DFT results

Within r2SCAN, monoclinic BaBi2B4O10 (P2_1/c, #14) is found to have a frequency of the strongest IR mode of 883 cm^-1, an integrated intensity of the strongest infrared absorption band of 1289 km/mol, a total IR intensity of 16520 km/mol and a highest infrared-active longitudinal optical mode frequency of 1392 cm^-1.

monoclinic CaZrGe2O7 (C2, #5) was studied in r2SCAN, where its frequency of the strongest IR mode equals 728 cm^-1, its integrated intensity of the strongest infrared absorption band equals 1795 km/mol, its total IR intensity equals 9440 km/mol and its highest infrared-active longitudinal optical mode frequency equals 924 cm^-1.

Within r²SCAN+U and HSE06, monoclinic NiCr3(PO4)4 (Pm, #6) is found to have a frequency of the strongest IR mode of 1201 cm^-1, an integrated intensity of the strongest infrared absorption band of 2700 km/mol, a total IR intensity of 22077 km/mol and a highest infrared-active longitudinal optical mode frequency of 1302 cm^-1.

Within r2SCAN, orthorhombic TlClO4 (thallous perchlorate) (Pnma, #62) is found to have a frequency of the strongest IR mode of 1042 cm^-1, an integrated intensity of the strongest infrared absorption band of 873 km/mol, a total IR intensity of 2651 km/mol and a highest infrared-active longitudinal optical mode frequency of 1174 cm^-1.

Within r²SCAN+rVV10 and r²SCAN, o'-phosphorus(V) oxide (Pnma, #62) is found to have a frequency of the strongest IR mode of 958 cm^-1, an integrated intensity of the strongest infrared absorption band of 1697 km/mol, a total IR intensity of 5986 km/mol and a highest infrared-active longitudinal optical mode frequency of 1415 cm^-1.

tetragonal NaPdPS4 (I4/mcm, #140) was studied in r2SCAN, where its frequency of the strongest IR mode equals 581 cm^-1, its integrated intensity of the strongest infrared absorption band equals 879 km/mol, its total IR intensity equals 1910 km/mol and its highest infrared-active longitudinal optical mode frequency equals 612 cm^-1.

Sr6GaN5 (P63/mcm) was studied in r2SCAN, where its frequency of the strongest IR mode equals 287 cm^-1, its integrated intensity of the strongest infrared absorption band equals 3552 km/mol, its total IR intensity equals 9604 km/mol and its highest infrared-active longitudinal optical mode frequency equals 637 cm^-1.

orthorhombic C4H6CuO5 (Pmn2_1, #31) was studied in r²SCAN+rVV10 and HSE06, where its frequency of the strongest IR mode equals 1568 cm^-1, its integrated intensity of the strongest infrared absorption band equals 1423 km/mol, its total IR intensity equals 7017 km/mol and its highest infrared-active longitudinal optical mode frequency equals 3613 cm^-1.

Within r2SCAN, skutterudite Ge3Ir2S3 is found to have a frequency of the strongest IR mode of 206 cm^-1, an integrated intensity of the strongest infrared absorption band of 496 km/mol, a total IR intensity of 1864 km/mol and a highest infrared-active longitudinal optical mode frequency of 386 cm^-1.

MgTa2O6 (P42/mnm) was studied in r2SCAN, where its frequency of the strongest IR mode equals 277 cm^-1, its integrated intensity of the strongest infrared absorption band equals 3993 km/mol, its total IR intensity equals 13483 km/mol and its highest infrared-active longitudinal optical mode frequency equals 884 cm^-1.

orthorhombic Ag2HgSiSe2S2 (Fmm2, #42) was studied in r2SCAN, where its frequency of the strongest IR mode equals 480 cm^-1, its integrated intensity of the strongest infrared absorption band equals 825 km/mol, its total IR intensity equals 2398 km/mol and its highest infrared-active longitudinal optical mode frequency equals 511 cm^-1.

monoclinic La2SiO5 (lanthanum monosilicate) (C2/c, #15) was studied in r2SCAN, where its frequency of the strongest IR mode equals 923 cm^-1, its integrated intensity of the strongest infrared absorption band equals 540 km/mol, its total IR intensity equals 6912 km/mol and its highest infrared-active longitudinal optical mode frequency equals 1000 cm^-1.

cubic Mg4P6ON12 (I-43m, #217) was studied in r2SCAN, where its frequency of the strongest IR mode equals 1031 cm^-1, its integrated intensity of the strongest infrared absorption band equals 12535 km/mol, its total IR intensity equals 27080 km/mol and its highest infrared-active longitudinal optical mode frequency equals 1178 cm^-1.

Within r²SCAN+U and HSE06, monoclinic praseodymium cobalt titanium oxide Pr2CoTiO6 (P2_1/c, #14) is found to have a frequency of the strongest IR mode of 379 cm^-1, an integrated intensity of the strongest infrared absorption band of 1368 km/mol, a total IR intensity of 11291 km/mol and a highest infrared-active longitudinal optical mode frequency of 681 cm^-1.

monoclinic tantalum vanadium oxide TaVO4 (P2/c, #13) was studied in r²SCAN+U and HSE06, where its frequency of the strongest IR mode equals 327 cm^-1, its integrated intensity of the strongest infrared absorption band equals 1419 km/mol, its total IR intensity equals 8299 km/mol and its highest infrared-active longitudinal optical mode frequency equals 851 cm^-1.

cubic calcium titanium oxide Ca6TiO8 (Fm-3m, #225) was studied in r2SCAN, where its frequency of the strongest IR mode equals 252 cm^-1, its integrated intensity of the strongest infrared absorption band equals 4019 km/mol, its total IR intensity equals 11990 km/mol and its highest infrared-active longitudinal optical mode frequency equals 614 cm^-1.

pyrochlore ytterbium stannate was studied in r²SCAN and HSE06, where its frequency of the strongest IR mode equals 350 cm^-1, its integrated intensity of the strongest infrared absorption band equals 3819 km/mol, its total IR intensity equals 7650 km/mol and its highest infrared-active longitudinal optical mode frequency equals 705 cm^-1.

rhombohedral Bi2SeS2 (R-3m, #166) was studied in r²SCAN+rVV10 and r²SCAN, where its frequency of the strongest IR mode equals 81 cm^-1, its integrated intensity of the strongest infrared absorption band equals 2066 km/mol, its total IR intensity equals 3674 km/mol and its highest infrared-active longitudinal optical mode frequency equals 255 cm^-1.

Within r2SCAN, trigonal calcium tin sulfide Ca2SnS3 (P-3m1, #164) is found to have a frequency of the strongest IR mode of 219 cm^-1, an integrated intensity of the strongest infrared absorption band of 1201 km/mol, a total IR intensity of 3520 km/mol and a highest infrared-active longitudinal optical mode frequency of 331 cm^-1.

Within r²SCAN+U and HSE06, KNaFeSi4O10 (P-1) is found to have a frequency of the strongest IR mode of 1016 cm^-1, an integrated intensity of the strongest infrared absorption band of 1816 km/mol, a total IR intensity of 10870 km/mol and a highest infrared-active longitudinal optical mode frequency of 1183 cm^-1.

Within r²SCAN+rVV10 and r²SCAN, tetragonal In2SiTe (I-42d, #122) is found to have a frequency of the strongest IR mode of 135 cm^-1, an integrated intensity of the strongest infrared absorption band of 153 km/mol, a total IR intensity of 700 km/mol and a highest infrared-active longitudinal optical mode frequency of 367 cm^-1.

CdSeO4 (Pmn21) was studied in r2SCAN, where its frequency of the strongest IR mode equals 798 cm^-1, its integrated intensity of the strongest infrared absorption band equals 651 km/mol, its total IR intensity equals 2636 km/mol and its highest infrared-active longitudinal optical mode frequency equals 949 cm^-1.

Within r2SCAN, ZnGeF6 (R-3) is found to have a frequency of the strongest IR mode of 598 cm^-1, an integrated intensity of the strongest infrared absorption band of 717 km/mol, a total IR intensity of 2028 km/mol and a highest infrared-active longitudinal optical mode frequency of 690 cm^-1.

monoclinic CuS3O9 (Cc, #9) was studied in r²SCAN and HSE06, where its frequency of the strongest IR mode equals 1146 cm^-1, its integrated intensity of the strongest infrared absorption band equals 1402 km/mol, its total IR intensity equals 8139 km/mol and its highest infrared-active longitudinal optical mode frequency equals 1380 cm^-1.

Within r²SCAN+rVV10 and r²SCAN, trigonal Pt3P2S8 (P-3m1, #164) is found to have a frequency of the strongest IR mode of 722 cm^-1, an integrated intensity of the strongest infrared absorption band of 1956 km/mol, a total IR intensity of 2543 km/mol and a highest infrared-active longitudinal optical mode frequency of 758 cm^-1.

Within r²SCAN+rVV10 and r²SCAN, triclinic C6H12Li2O12S2 (P-1, #2) is found to have a frequency of the strongest IR mode of 3084 cm^-1, an integrated intensity of the strongest infrared absorption band of 5200 km/mol, a total IR intensity of 25064 km/mol and a highest infrared-active longitudinal optical mode frequency of 3703 cm^-1.

Within r2SCAN, monoclinic Ag2Zn2TeO6 (C2/m, #12) is found to have a frequency of the strongest IR mode of 612 cm^-1, an integrated intensity of the strongest infrared absorption band of 1077 km/mol, a total IR intensity of 5165 km/mol and a highest infrared-active longitudinal optical mode frequency of 691 cm^-1.

Within r²SCAN+rVV10 and r²SCAN, monoclinic C3H5N5O3Zn (Cc, #9) is found to have a frequency of the strongest IR mode of 3318 cm^-1, an integrated intensity of the strongest infrared absorption band of 908 km/mol, a total IR intensity of 12409 km/mol and a highest infrared-active longitudinal optical mode frequency of 3462 cm^-1.

orthorhombic magnesium cobalt manganese oxide MgCo2Mn2O8 (Imm2, #44) was studied in r²SCAN+U and HSE06, where its frequency of the strongest IR mode equals 478 cm^-1, its integrated intensity of the strongest infrared absorption band equals 1639 km/mol, its total IR intensity equals 9061 km/mol and its highest infrared-active longitudinal optical mode frequency equals 739 cm^-1.

Within r2SCAN, monoclinic strontium gallium phosphide Sr3Ga2P4 (C2/c, #15) is found to have a frequency of the strongest IR mode of 255 cm^-1, an integrated intensity of the strongest infrared absorption band of 1093 km/mol, a total IR intensity of 4596 km/mol and a highest infrared-active longitudinal optical mode frequency of 358 cm^-1.

tetragonal Ba3ZnON2 (P4/mmm, #123) was studied in r2SCAN, where its frequency of the strongest IR mode equals 650 cm^-1, its integrated intensity of the strongest infrared absorption band equals 1730 km/mol, its total IR intensity equals 6595 km/mol and its highest infrared-active longitudinal optical mode frequency equals 719 cm^-1.

Within r²SCAN+rVV10 and r²SCAN, orthorhombic lanthanum indium sulfide La3InS6 (Cmc2_1, #36) is found to have a frequency of the strongest IR mode of 188 cm^-1, an integrated intensity of the strongest infrared absorption band of 646 km/mol, a total IR intensity of 4696 km/mol and a highest infrared-active longitudinal optical mode frequency of 349 cm^-1.